Calculations on the dissociation of adsorbed CH3CH(CH3)OH into adsorbed CH3CH(CH2)OH and H on Cl-precovered Rh(111) (6.0 Cl atoms per nm²) (1.01 nm² of surface per periodic cell) with harmonic transition-state theory on rev-vdW-DF2 (remark: this method missed its lab check on clean surfaces' barriers; may be too fast, as any rise to the separated fragments isn't counted) yield a log10 of the forward rate constant in s⁻¹ (200 °C) of 4.3, a log10 of the forward rate constant in s⁻¹ (300 °C) of 5.5 and a log10 of the forward rate constant in s⁻¹ (400 °C) of 6.4.

Calculations on the elementary step HCN* + * → CN* + H* on Ir(100) with harmonic transition-state theory on r2SCAN+rVV10//rev-vdW-DF2 (remark: the same calculation in rev-vdW-DF2 missed its lab check on barriers) yield a log10 of the forward rate constant in s⁻¹ (200 °C) of 7.4, a log10 of the forward rate constant in s⁻¹ (300 °C) of 8.4, a log10 of the forward rate constant in s⁻¹ (400 °C) of 9.2, a log10 of the backward rate constant in s⁻¹ (300 °C, per site at unit coverages) of 5.8 and a log10 of the reaction probability per collision from the gas (300 °C) of 0.0.

With harmonic transition-state theory on optB88-vdW//rev-vdW-DF2, we obtain for the reaction Mo(CH2CHCH2)Cp(CO)2* + H* → MoCp(CO)2* + CH3CHCH2* on Mo(321) precovered with 10.8 H per nm² (1.67 nm² of surface per periodic cell) (remark: the same calculation in rev-vdW-DF2 missed its lab check on clean surfaces' barriers; an adsorbate's ring lies on the surface, and has nearly left its metal; the barrier may be too low, as DFT didn't follow the whole path; may be too fast, as any rise to the separated fragments isn't counted) a log10 of the forward rate constant in s⁻¹ (200 °C, per site at unit coverages) of 7.1, a log10 of the forward rate constant in s⁻¹ (300 °C, per site at unit coverages) of 8.3 and a log10 of the forward rate constant in s⁻¹ (400 °C, per site at unit coverages) of 9.2.